- amorphous Ga$_2$Hf$_2$O$_7$ in contact with gallium nitride: r²SCAN (remark: a learned potential made the glass) volumetric mass density of the gate dielectric 7.171 g/cm³, relative permittivity of the insulating film at optical frequencies 3.766
- cubic gallium phosphide (110)/cubic strontium titanate (110) heterojunction: r²SCAN+rVV10 with HSE06 band edges valence-band edge of the film above that of the substrate 3.10 eV, conduction-band edge of the film above that of the substrate 1.98 eV
- tetragonal palladium(II) selenide (001) contacted by cubic HoTl(100): r²SCAN+rVV10 with HSE06 band edges (remark: this method failed a lab check: a barrier's change between two metals on one substrate; 4f levels left out) n-type SBH 0.09 eV, p-type SBH 0.82 eV
- Ge→C substitution at the PdGe(001)/Ge(111) junction interface, 1.2×10¹⁴ per cm²: HSE (remark: another sort of site lies lower; a coarse k-mesh; an idealized interface; the same calculation in r2SCAN failed its lab check) ΔΦ$_{Bn}$ (doped − undoped) 0.13 eV
- Mg$_{0.1875}$Zn$_{0.8125}$Se/germanium, pseudomorphic on Ge(110): HSE06 with spin–orbit coupling valence-band edge of the first layer above that of the second layer -1.688 eV, calculated band gap of the first layer 2.498 eV, calculated band gap of the second layer 0.716 eV
- WSTe/PtSSe vdW heterojunction: r²SCAN+rVV10 with HSE06 band edges (remark: this method failed a lab check: barrier for holes) valence-band edge of the bottom layer above that of the top layer -1.299 eV
- R-3c Ga2O3(0001) on Fm-3m Cu(111): r²SCAN+rVV10 (remark: an idealized interface; this method failed its lab check) inverse interface capacitance with both electronic and lattice screening -1.8 m²/F, ΔEOT in the static (relaxed-ion) limit -0.6 Å
- amorphous Be$_{0.7}$La$_{0.3}$O$_{1.15}$ in contact with 4H-SiC: r²SCAN (remark: a learned potential made the glass) volumetric mass density of the gate dielectric 4.522 g/cm³, relative permittivity of the insulating film at optical frequencies 3.423
- cubic yttrium dihydride (110)/tetragonal tungsten trioxide (001) stack: r²SCAN+rVV10 minimum interfacial distance 2.19 Å, interface dipole Δ -4.34 eV
- trigonal platinum disulfide (0001)/cubic gallium nitride (110) stack: r²SCAN+rVV10 work of separation 0.56 J/m^2, minimum interfacial distance 2.56 Å, interface dipole Δ -0.25 eV
- crystalline hafnium nitride deposited on amorphous zirconia, interfacial oxygen 2 nm⁻²: r²SCAN with HSE06 band edges (remark: a learned potential made the glass; doubtful) p-type SBH 4.318 eV
- film of silver(001) on strontium hafnate (001): r²SCAN+rVV10 (remark: this method failed a lab check: a work of adhesion's change between two substrates) work of separation 0.94 J/m^2, adhesion energy W$_{ad}$ (capped at twice the metal's surface energy) 0.94 J/m^2, contact angle θ 106 °